DFT results

Crystal & Symmetry & System & Theory & Remark & Highest zone-center phonon [cm-1] \\
\hline
Cd₃In & Pm-3m, No. 221 & +1.6% biaxial strain in the (001) plane & r2SCAN & without LO-TO splitting & 114 \\
Rb₂LaYO₄ & P2/m, No. 10 & - & SevenNet-0+D3(BJ) (machine-learned potential) & without LO-TO splitting & 464 \\
NaMgAsI6 & P312 & - & SevenNet-l3i5+D3(BJ) (machine-learned potential) & without LO-TO splitting & 212 \\
YCuS₂ & P3m1, No. 156 & - & PBEsol & without LO-TO splitting & 346 \\
PtCu₅ & P2/m, No. 10 & - & EAM (force field) & without LO-TO splitting & 279 \\
GdCoGe₃ & I4mm, No. 107 & - & SevenNet-l3i5 (machine-learned potential) & without LO-TO splitting & 309 \\
TaRuNi₄ & F-43m, No. 216 & - & PBEsol & without LO-TO splitting & 438 \\
Ta2Cu & Fmmm & - & MACE-MPA-0 (machine-learned potential) & without LO-TO splitting & 194 \\
CaSc₂SiO₆ & Cc, No. 9 & - & rigid-ion Morse (force field) & without LO-TO splitting & 901 \\
ordered Al₀.₅Ga₀.₅ & R-3m, No. 166 & -1.5% biaxial strain in the (0001) plane, other dimensions held & LDA & without LO-TO splitting & 273 \\
AuBiTe & C2/c & - & PET-OMAD-S (machine-learned potential) & doubtful: it relaxed to a cell whose proportions differ from the given one's by over 8%; without LO-TO splitting & 144 \\
Ta₃W₂ & C2/m, No. 12 & - & PET-OMat-S (machine-learned potential) & without LO-TO splitting & 186 \\